* the reaction Rh(CH2CHCHCH2)(Cp)* → Rh(cyclo[CCHCHCHCH])(CH2CHCHCH2)* + H* on Rh(111) precovered with 10.2 O per nm², 1.57 nm² cell: optB88-vdW//rev-vdW-DF2 (remark: the same calculation in rev-vdW-DF2 missed its lab check on clean surfaces' barriers; only an estimate, as no saddle converged) energy of the transition state relative to the gas-phase reactant -0.82 eV, energy of the transition state less that on the clean surface, both relative to the gas 1.41 eV
* Si(100)-(2×1) slab fully Br-capped at the dimers, one Br per dimer atom, etch step (*Si)2(*SiBr)SiBr + H(g) → (*Si)(*SiBr)SiHBr + *Si• (H• breaking the Si-Si back bond), surface area of 1.18 nm² per cell: RPBE//r²SCAN+rVV10 (remark: not checked against measurements) adsorption energy before reaction (negative if bound) 0.09 eV, reaction energy (from the separated reactants to the product) -0.49 eV
* Ir(111), with a quarter layer of O in fcc hollows (2×2), Cl atom (bonded to 3 Ir of the surface) of reacted SOCl2 (split into ClOS (on Ir and O) and Cl (on Ir)), coverage 0.98 per nm²: r²SCAN ΔSCF on r²SCAN+rVV10 geometries (remark: other products may be lower) core-level Cl 2p3/2 binding energy (from the Fermi level, calibrated to one measured line) 198.38 eV
* hydrogen-terminated germanium (111) with one Ge-H bond per top-layer atom, etch step (*Ge)GeH(OH)2 + HF(g) → *GeH + GeHF(OH)2(g) (HF breaking the last Ge-Ge back bond), simulation cell of 1.25 nm²: r²SCAN+rVV10 (remark: its k-points omit Γ, so the gap may be too wide) highest occupied level of the slab (before the step, relative to vacuum) -4.74 eV, lowest unoccupied level of the slab (before the step, relative to vacuum) -3.25 eV, highest occupied level of the slab (after the step, with any gaseous product gone, relative to vacuum) -4.69 eV
* bare (110)-oriented Mo, band of the symmetric C-H stretch of CH3 bonded to Al (one mode per cell) at the reacting site after the step AlMe3 → AlMe2* + Me*, in-plane cell area of 1.1 nm²: rev-vdW-DF2 (remark: not checked against measurements; the product may have lower forms) infrared intensity (per cell, field normal to the surface) 8.5 km/mol
* Cl on Mo$_{3}$Si(110), Si-terminated and precovered with 14.8 Si adatoms/nm², in-plane cell area 1.35 nm²: r²SCAN+rVV10//rev-vdW-DF2 (remark: the same calculation in rev-vdW-DF2 missed its lab check on clean surfaces; the surface itself rearranges; the layer rearranges into a higher form than its reference, and a lower one may exist; the layer has a lower arrangement that the search missed) adsorption energy (negative if bound) -3.34 eV, change in adsorption energy from the clean surface (positive if weaker) 0.00 eV
* orthorhombic Si$_{2}$CN$_{4}$ (space group Aea2), $\mathrm{Ag_{Si}}$: DFT (r2SCAN) distance from the Ag atom to its nearest neighbour, N (charge -3) 2.14 Å, displacement of the Ag atom from the lattice site (charge -3) 0.82 Å
* In-Zn-O in the amorphous phase (In:Zn at. ratio 5:1), H atom (neighbours In at 1.82 Å (which has 4 O), In at 1.94 Å (3 O); nearest O at 2.54 and 2.71 Å) at an O vacancy holding two H (charge 0; as two H on metals; the missing O was bonded to 3 In; nearest metals In at 1.8 Å, In at 2.3 Å, In at 2.4 Å, In at 3.1 Å and In at 3.3 Å): HSE06 on r²SCAN geometries (remark: such values missed their lab check, which had only other elements; a learned potential made the glass) quadrupole coupling C_Q of ²H 0.072 MHz, field-gradient asymmetry η 0.15
* the reaction Al(CH3CH(CH2)CH3)* → Al* + CH3CH(CH2)CH3* on Al/Ru-terminated RuAl(110): harmonic transition-state theory on optB88-vdW//rev-vdW-DF2 (remark: the same calculation in rev-vdW-DF2 missed its lab check on barriers) log10 of the forward rate constant in s⁻¹ (200 °C) 3.0, log10 of the forward rate constant in s⁻¹ (300 °C) 4.6, log10 of the forward rate constant in s⁻¹ (400 °C) 5.8, log10 of the backward rate constant in s⁻¹ (300 °C, per site at unit coverages) 7.2
* hexagonal Hf (space group P6$_{3}$/mmc), vanadium diffusion via vacancies, substitutional on the Hf site, paired with V_Hf: optB86b-vdW on r²SCAN geometries (remark: not checked against measurements) migration barrier (within the (001) plane) 0.76 eV, upper bound on the migration barrier (in all three dimensions) 0.79 eV, top of the highest hop in which the guest moves (above the lowest guest-vacancy pair) 0.76 eV, solute-vacancy binding energy (positive if they attract) 0.06 eV
* AA-stacked bilayer 1T-GeI$_{2}$, site order: bottom to top, uppercase = anion: rev-vdW-DF2 in Quantum ESPRESSO on VASP's geometries (remark: not checked against measurements) electrostatic potential step (vacuum above minus below) 0.0 mV
* HfB2 (space group P6/mmm), Mo migration by the vacancy mechanism, on Hf's site, paired with a vacancy of Hf: DFT (r2SCAN) (remark: not checked against measurements; may not be converged with the cell's size) solute-vacancy binding energy (positive if they attract) 0.57 eV
* Ge at the coincidence interface of Cu(111) with Si-terminated 3C-SiC(111), one solute atom per 0.72 nm², matched at 13:9 surface cells, rotated by 13.9°, SiC strained by -1.4% and -1.4%: DFT (PBEsol) (remark: not checked against measurements; an idealized interface, with no sites tried inside the SiC) segregation energy from a substitutional site in bulk Cu (negative if bound) (most stable site) -0.33 eV
* (101) surface of α-cristobalite SiO$_{2}$ with a single-silanol density of 4.9 nm⁻², Cl atom (in ClCrO2; bonded to Cr) of the adsorbed product of the step O-H* + CrO2Cl2 → O-CrO2Cl* + HCl, adsorbate coverage of 0.61 per nm²: r²SCAN on r²SCAN+rVV10 geometries (remark: the product may have lower forms) Bader charge of Cl (ground state) -0.38 e
* amorphous indium gallium zinc oxide with an atomic ratio of In:Ga:Zn = 3:1:1, In atom (bonded to 5 O; 3.23 Å from the defect) at an O vacancy with one H 3.9 Å away (charge -1; as H on metal; the missing O was bonded to 2 In and 1 Zn; the metals nearest to the vacant site are Ga at 1.1 Å, Zn at 1.8 Å, Zn at 2.0 Å, In at 3.3 Å and Zn at 3.4 Å): DFT (r2SCAN) (remark: such values missed their lab check, which had only other elements; a learned potential made the glass; it may ionize in a larger cell; metals trap two of the electrons, and in HSE06 such forms are almost never as stable as charge +1) quadrupole coupling C_Q of ¹¹⁵In 173 MHz, field-gradient asymmetry η 0.87
* MoSi2 (space group I4/mmm), free-standing 1.19 nm thick (101) film, 12 atomic layers, both faces Si-terminated and cut 0.99 Å above the next Mo layer, with 7.4 H atoms/nm² adsorbed in an ordered layer on the top face, 300 K, current along [010]: DFT (r2SCAN) (remark: not checked against measurements) ballistic conductance per width 4.71 G₀/nm, ballistic conductance per cross-sectional area 0.308 ×10¹⁵ S/m², ratio to the bulk's ballistic conductance per area 2.84, ratio to the bulk's conductivity (at the same constant relaxation time) 1.91, ratio to the clean film's ballistic conductance (along the same crystal direction) 0.630